DFT results

the gas-phase dissociative electron attachment e⁻ + SnH2(C2H4) → SnH2⁻ + C2H4 was studied in r²SCAN-D4//ωB97X-D3(BJ) (remark: not checked against measurements), where its reaction threshold energy from thermochemistry at 0 K equals -0.66 eV.

Within transition-state theory on r²SCAN+rVV10, the reaction O-H* + CoCp2 → O-Co(C5H5)* + CpH (CoCp2 = bis(cyclopentadienyl)cobalt) at a full inhibitor layer of bis(dimethylamino)dimethylsilane (bound by SiMe2(NMe2)2 + H* → SiC4H12N* + C2H7N; 2.1 per nm²) on amorphous SiO2 surface bearing 4.1 OH groups per nm² (1.45 nm² surface unit cell, gas-phase pressure of 10 Pa) (remark: not checked against measurements; one patch of a glass that a learned potential made; the slab has a lower form; with estimated vibrations) is found to have an Ea(from adsorbed state, 250 °C) in the Arrhenius rate law of 2.47 eV, a log10 of the first-order pre-exponential factor for reaction of the adsorbed species in s⁻¹ at 250 °C of 11.2, a log10 of the first-order rate constant for reaction of the adsorbed species, in s⁻¹, at 250 °C of -12.6, a log10 of the rate constant of the reverse reaction in s⁻¹ at 250 °C of 0.0, an Arrhenius activation energy of the gaseous product's desorption step, 250 °C of 0.62 eV and a log10 of the frequency factor for desorption of the gaseous product in s⁻¹ at 250 °C of 18.7.

Within DFT-r2SCAN, Mo_i in AlN is found to have a Mo–N nearest-neighbour bond length for charge +3 of 2.05 Å, a Mo–N nearest-neighbour bond length for charge +2 of 2.07 Å, a Mo–N nearest-neighbour bond length for charge +1 of 2.18 Å and a Mo–N nearest-neighbour bond length for charge 0 of 2.21 Å.

Within PBEsol + Boltzmann transport with a constant mean free path, C14 Laves phase LuOs2 (r2SCAN lattice parameters and atomic positions) (remark: not checked against measurements) is found to have a transverse orbital magnetoresistance ratio averaged over three axes for field times mean free path of 100 T nm of 1.8 %, a transverse orbital magnetoresistance ratio averaged over three axes for field times mean free path of 1000 T nm of 47 %, a longitudinal Lorentz-force magnetoresistance Δρ/ρ0 (three-axis mean, B × mean free path = 100 T nm) of 0.74 % and a longitudinal Lorentz-force magnetoresistance Δρ/ρ0 (three-axis mean, B × mean free path = 1000 T nm) of 16 %.

Within rev-vdW-DF2, SiHF2(ads) → SiF2(ads) + H(ads) on CoSi2(110) with mixed Co/Si termination (remark: this method missed its lab check) is found to have an Ea from the adsorbed reactant of 0.11 eV.

F_i in zinc blende BP (space group F-43m) (1×10²⁰ cm⁻³ of defects in the +1 charge state, neglecting phonon-carrier scattering) was studied in r²SCAN + T-matrix and Boltzmann transport (remark: this method missed its lab check on dopants that give free carriers; rough, as an atom is too loosely held to be harmonic; its structure depends on the supercell's size), where its κL (300 K, boundary MFP 20 nm) equals 28.9 W/mK, its κL (300 K, boundary MFP 100 nm) equals 70.4 W/mK and its κL (300 K, boundary MFP 1000 nm) equals 138 W/mK.

the gas-phase dissociative ionization e⁻ + WH6 → WH5⁺ (rearranged) + H + 2 e⁻ was studied in r²SCAN-D4//ωB97X-D3(BJ) (remark: not checked against measurements), where its reaction threshold energy from thermochemistry at 0 K equals 11.29 eV.

Within optB88-vdW//rev-vdW-DF2, the dissociation of adsorbed CHCHCCHO into adsorbed CHCHCCH and O on Cu(111) (remark: the same calculation in rev-vdW-DF2 missed its lab check) is found to have an Ea from the adsorbed reactant of 1.92 eV.